Calculated properties

crystal	case	method	remark	result
h-BN	N–N complex (N<sub>B</sub>–N<sub>B</sub>), at the measured lattice, charge 0, atom: N with 3 N at 1.46 to 1.52 Å, part of the defect	HSE06 ΔSCF on r²SCAN geometries	such values missed their lab check	core-level N 1s binding-energy shift (relative to the perfect crystal) 3.63 eV
clean p(2×2)-reconstructed Si<sub>0.5</sub>Ge<sub>0.5</sub>(100) surface with asymmetric dimers	N atom (bonded to 2 H and C, and to Si of the surface) of intact adsorbed aniline, surface coverage 0.82 nm⁻²	PBEsol ΔSCF on r²SCAN+rVV10 geometries	not checked against measurements; one random arrangement of the alloy	core-level N 1s binding-energy shift (relative to N bonded to 2 H and C in gaseous aniline) 0.90 eV
uncovered (111) face of platinum	N atom (bonded to 2 C and Si, and to Pt of the surface; one of 2 alike) of intact adsorbed SiMe2(NMe2)2, surface coverage 0.94 nm⁻²	r²SCAN ΔSCF on r²SCAN+rVV10 geometries	not checked against measurements	core-level N 1s binding-energy shift (relative to N bonded to 2 C and Si in gaseous SiMe2(NMe2)2, after adding the adsorbate-free surface's work function) 1.47 eV; initial-state part of the N 1s shift (relative to N bonded to 2 C and Si in gaseous SiMe2(NMe2)2, after adding the adsorbate-free surface's work function) 4.24 eV; final-state (screening) part of the N 1s shift (relative to N bonded to 2 C and Si in gaseous SiMe2(NMe2)2, after adding the adsorbate-free surface's work function) -2.77 eV
amorphous Al<sub>2</sub>O<sub>3</sub> with a surface OH density of 7.2 nm⁻²	N atom (in C11H24N3Zr; bonded to 2 C and Zr; accepting an H bond from O; one of 2 alike) of reacted ZrCp(NMe2)3 (turned into C11H24N3Zr (with H from the slab, on O)), surface coverage 0.45 nm⁻²	r²SCAN ΔSCF on r²SCAN+rVV10 geometries	not checked against measurements; one small patch, and a learned potential made the glass; the surface is metastable, as it has a lower form; other products may be lower	core-level N 1s binding-energy shift (relative to N bonded to 2 C and Zr in gaseous ZrCp(NMe2)3, a mean over 3 such atoms) 0.15 eV; initial-state part of the N 1s shift (relative to N bonded to 2 C and Zr in gaseous ZrCp(NMe2)3, a mean over 3 such atoms) 0.91 eV; final-state (screening) part of the N 1s shift (relative to N bonded to 2 C and Zr in gaseous ZrCp(NMe2)3, a mean over 3 such atoms) -0.76 eV
monoclinic ZrO2(010) between TiN(001) electrodes with 5.5 more O per nm²	N atom (bonded to 1 N at 1.36 Å and 3 Ti at 2.03 to 2.04 Å; bonded to the added N; in the electrode's outer plane) at N on O's site (0.7 Å outside the electrode's outer plane) in a stack	LAK ΔSCF on r²SCAN geometries	atoms' shifts narrowly missed their lab check; one small model of the interface; includes a wider rearrangement of the stack; atoms move off their sites	core-level N 1s binding-energy shift (relative to the same atom without the defect) 1.01 eV
bare monoclinic HfO2(-111)	N atom (in C2H6N; bonded to 2 C, and to Hf of the surface; N-C 1.47 Å, N-surface Hf 2.14 Å) of the adsorbed product of the step Hf(NMe2)3* → Hf(NMe2)2* + NMe2* (earlier: Hf(NMe2)4 dissociates at its bond to NMe2), coverage 0.76 per nm²	HSE06 ΔSCF on r²SCAN+rVV10 geometries	not checked against measurements; the product may have lower forms	core-level N 1s binding-energy shift (relative to N bonded to 2 C and Hf in gaseous Hf(NMe2)4) 0.03 eV
2H-AlN	vacancy–Be complex (V<sub>N</sub>–Be<sub>Al</sub>), charge +2, atom: N with 1 Be at 1.70 Å and 3 Al at 1.87 to 1.90 Å, 1.7 Å from the defect	r²SCAN ΔSCF	such values missed their lab check	core-level N 1s binding-energy shift (relative to the perfect crystal) 0.63 eV; initial-state part of the N 1s shift (relative to the perfect crystal) 0.69 eV; final-state (screening) part of the N 1s shift (relative to the perfect crystal) -0.06 eV
β-Si<sub>3</sub>N<sub>4</sub>	Ti–Mg complex (Ti<sub>Si</sub>–Mg<sub>Si</sub>), charge -2, atom: N with 1 Si at 1.66 Å, 1 Ti at 1.77 Å and 1 Mg at 1.95 Å, 1.8 Å from the defect	r²SCAN ΔSCF	such values missed their lab check	core-level N 1s binding-energy shift (relative to the same site in the perfect crystal) -2.69 eV; core-level N 1s binding-energy shift (relative to the mean over N's sites in the perfect crystal) -2.59 eV; initial-state part of the N 1s shift (relative to the same site in the perfect crystal) -2.19 eV; final-state (screening) part of the N 1s shift (relative to the same site in the perfect crystal) -0.50 eV
hydroxylated wurtzite ZnO(0001) surface with 5.6 OH per nm² in bridge sites	N atom (bonded to 2 C and Hf; one of 2 alike) of intact adsorbed HfCp(NMe2)3, surface coverage 0.92 nm⁻²	HSE06 ΔSCF on r²SCAN+rVV10 geometries	not checked against measurements; the slab has an unscreened polarization field; partly dissociated, with a bond stretched by over 18%; a bond of the surface opens	core-level N 1s binding-energy shift (relative to N bonded to 2 C and Hf in gaseous HfCp(NMe2)3, a mean over 3 such atoms) -3.03 eV
orthorhombic Hf0.5Zr0.5O2 between TiN(111) electrodes	N atom (bonded to 6 Ti at 2.13 to 2.17 Å; 3.0 Å from the defect's centre; 3.5 Å into the electrode from the electrode's outer plane that the polarization points towards) at O on N's site (3.5 Å into the electrode from the electrode's outer plane that the polarization points towards) in a stack	PBEsol ΔSCF on r²SCAN geometries	atoms' shifts narrowly missed their lab check; one small model of the interface; the stack's own moments are left out	core-level N 1s binding-energy shift (relative to the same atom without the defect) 0.05 eV; initial-state part of the N 1s shift (relative to the same atom without the defect) 0.04 eV; final-state (screening) part of the N 1s shift (relative to the same atom without the defect) 0.01 eV
uncovered (100) face of copper	N atom (in H3N2; bonded to H and N, and to 2 Cu of the surface) of the adsorbed product of the step N2H4 → NHNH2* + H* (N2H4 dissociates at a bond to H), surface coverage 0.99 nm⁻²	PBEsol ΔSCF on r²SCAN+rVV10 geometries	not checked against measurements; the product may have lower forms	core-level N 1s binding-energy shift (relative to N bonded to 2 H and N in gaseous N2H4, after adding the adsorbate-free surface's work function) -2.46 eV
uncovered (0001) face of ruthenium	N atom (bonded to C and Mo, and to Ru of the surface) of intact adsorbed Mo(NtBu)2(NMe2)2, surface coverage 0.63 nm⁻²	r²SCAN ΔSCF on r²SCAN+rVV10 geometries	not checked against measurements; partly dissociated, with a bond stretched by over 18%	core-level N 1s binding-energy shift (relative to N bonded to C and Mo in gaseous Mo(NtBu)2(NMe2)2, after adding the adsorbate-free surface's work function) -0.02 eV; initial-state part of the N 1s shift (relative to N bonded to C and Mo in gaseous Mo(NtBu)2(NMe2)2, after adding the adsorbate-free surface's work function) 2.34 eV; final-state (screening) part of the N 1s shift (relative to N bonded to C and Mo in gaseous Mo(NtBu)2(NMe2)2, after adding the adsorbate-free surface's work function) -2.36 eV